First-principles data

CuPt2Co (Pmmm) by DFT-PBE => DOS within ~0.2 eV of EF 0.907 states/eV per atom, mean Fermi speed 3.385 10⁵ m/s, spin polarization P close to the Fermi level -57.76 %, highest spin magnetic moment among all atomic sites 2.000 μ_B, orientationally averaged unscreened plasma frequency 6.129 eV, directionally averaged resistivity–mean free path product 7.648 10⁻¹⁶ Ω m²
NbLiF3 (P63/mmc) by DFT-PBEsol => DOS within ~0.2 eV of EF 1.227 states/eV per atom, isotropic shear modulus μ (Hill approximation) 6.75 GPa, modulus of elasticity (Hill average) 19.41 GPa, C11 56.45 GPa, C12 44.36 GPa, C13 39.38 GPa
TiCu (Pm-3m), on the lattice of CuZr by revPBE (remark: doubtful) => DOS within ~0.2 eV of EF 0.862 states/eV per atom, spin polarization P close to the Fermi level 5.68 %
InPd2Sb (P4/mmm) by DFT-PBEsol (remark: doubtful) => DOS within ~0.2 eV of EF 0.410 states/eV per atom
TiWO5 (Pm) by RPBE => DOS within ~0.2 eV of EF 0.078 states/eV per atom
ordered W0.5Mo0.5S3 (P4/mmm), at 4 GPa by DFT-PBEsol (remark: doubtful) => DOS within ~0.2 eV of EF 0.584 states/eV per atom
TaHfN2 (P-6m2) by DFT-PBE => DOS within ~0.2 eV of EF 0.332 states/eV per atom, mean Fermi speed 4.815 10⁵ m/s
shandite-type Ni3Pb2Se2 (R-3m) by PW91 => DOS within ~0.2 eV of EF 0.525 states/eV per atom
Hf4ZrN5 (I4/mmm), -1% biaxial strain in the (001) plane by DFT-PBEsol => DOS within ~0.2 eV of EF 0.297 states/eV per atom, energy difference ΔE with respect to the unstrained lattice 5.162 meV/atom, mean in-plane stress (negative in compression) -7.392 GPa
KBSe2 (Cm), at 5 GPa by DFT-PBEsol => DOS within ~0.2 eV of EF 0.349 states/eV per atom, mean Fermi speed 3.917 10⁵ m/s
CoRh4Al5 (P4/m) by PW91 => DOS within ~0.2 eV of EF 0.304 states/eV per atom
Co2Fe3 (I4/mmm), +2.25% biaxial strain in the (001) plane by revPBE => DOS within ~0.2 eV of EF 0.626 states/eV per atom, spin polarization P close to the Fermi level -54.30 %, highest spin magnetic moment among all atomic sites 2.792 μ_B
Cd2SrSi2 (P-3m1), on the lattice of SrAl2Si2 by DFT-PBE => DOS within ~0.2 eV of EF 0.577 states/eV per atom
NbCoSi2 (P4/mmm) by DFT-PBEsol => DOS within ~0.2 eV of EF 0.651 states/eV per atom, mean Fermi speed 2.661 10⁵ m/s
ordered W0.25Mo0.75 (P2/m) by AM05 => DOS within ~0.2 eV of EF 0.557 states/eV per atom, mean Fermi speed 7.235 10⁵ m/s
PtPdFe2 (P3m1) by DFT (LDA) => DOS within ~0.2 eV of EF 1.091 states/eV per atom, mean Fermi speed 2.860 10⁵ m/s, spin polarization P close to the Fermi level -62.90 %, highest spin magnetic moment among all atomic sites 2.723 μ_B